formula	case	method	remark	result
amorphous indium gallium zinc oxide with an atomic ratio of In:Ga:Zn = 1:4:1	O atom (bonded to 2 Ga and 1 Zn at 1.86 to 1.97 Å), quenched structure 7, no defects	r²SCAN with semicore states	such values missed their lab check; a learned potential made the glass	¹⁷O quadrupolar coupling constant C_Q 4.07 MHz
sapphire (aluminum oxide)	Mo_Al center, total spin moment of 2 μB in the +1 charge state and 3 μB in the 0 charge state	hybrid DFT (HSE06)	such values missed their lab check	relaxation energy in charge state +1, from the equilibrium geometry of charge state 0 1.09 eV; Huang–Rhys factor for lattice relaxation after the charge-state change 0 → +1, evaluated in charge state +1 12; accepting-mode phonon energy ħΩ for charge state +1, along the +1/0 configuration coordinate 86 meV; relaxation energy in charge state 0, from the equilibrium geometry of charge state +1 1.11 eV; Huang–Rhys factor for lattice relaxation after the charge-state change +1 → 0, evaluated in charge state 0 12; accepting-mode phonon energy ħΩ for charge state 0, along the +1/0 configuration coordinate 85 meV
fluorinated (1̄11)-oriented slab of monoclinic ZrO₂ with 18.0 × 10¹⁴ fluorine atoms per cm²	reaction Zr(dmae)3* + F* → Zr vacancy + ZrF(dmae)3(g) (dmae = 2-dimethylaminoethoxide) at a top Zr atom (originally bonded to 6 F; already out on the surface, 6.4 Å from its lattice site), for a reconstructed variant of the surface, lateral cell area 1.33 nm²	HSE06-D3(BJ)//r²SCAN+rVV10	not checked against measurements; crowded by its periodic images; includes a rearrangement of the surface; the surface has many rebuilt forms, and lower ones may exist; the surface is metastable, as it has a lower form	E_des of the etch product 4.32 eV
gallium nitride (GaN)	Cd_Ga–Al_Ga complex, charge 0, spin 1/2, about Cs symmetry, nucleus: N with 3 Ga at 1.90 to 1.92 Å and 1 Cd at 2.14 Å, 3.55 Å from the atom with the most spin, mean of 2 alike	r²SCAN on HSE06 geometries	in a test radical the isotropic part was over 25% off the all-electron value	¹⁴N isotropic hyperfine coupling constant 3.13 MHz; dipolar hyperfine coupling T of ¹⁴N (A∥ = A_iso + 2T) 3.00 MHz
Cu(111) (clean surface)	C atom (bonded to 3 C) of intact adsorbed (1,3-cyclohexadiene)(methylcyclopentadienyl)iridium, at a coverage of 0.67/nm²	PBEsol ΔSCF on r²SCAN+rVV10 geometries	not checked against measurements; partly dissociated, with a bond stretched by over 18%	core-level C 1s binding-energy shift (relative to C bonded to 3 C and Ir in gaseous Ir(MeCp)(chd), after adding the adsorbate-free surface's work function) -1.45 eV
m-zirconium dioxide	La_Zr–Hf_Zr complex, charge 0, spin 1/2, about C1 symmetry, nucleus: O with 1 Hf at 2.04 Å, 1 O at 2.11 Å, 1 Zr at 2.12 Å and 1 La at 2.38 Å, with the most spin	PBEsol on HSE06 geometries	a lower, rearranged state exists	¹⁷O Fermi contact term -36.3 MHz; anisotropic ¹⁷O hyperfine coupling constant b (A∥ = a + 2b) -66.2 MHz; CQ(¹⁷O) -6.33 MHz; net unpaired spin inside the atomic Voronoi polyhedron 0.415 electrons
single-layer SnS-type Ge₂STe with upper Ge/S and lower Ge/Te atoms	diagonal-displacement phase, variable-cell relaxed	DFT-LDA	not checked against measurements; the gap closes away from the polar form, so it's sensitive to the k-mesh	total-energy difference E − E(polar) 24.72 meV per 4-atom cell
clean TiN(100)	Br atom (in Br3Si; bonded to Si) of reacted SiBr4 (split into Br3Si (on Ti) and Br (on Ti)), at a coverage of 0.86/nm²	PBEsol ΔSCF on r²SCAN+rVV10 geometries	not checked against measurements; other products may be lower; a charge-transfer final state, so the main line may lie higher	BE(Br 3d5/2) + Φ(adsorbate-free surface) − BE(Br 3d5/2, Br bonded to Si in SiBr₄ gas) -3.91 eV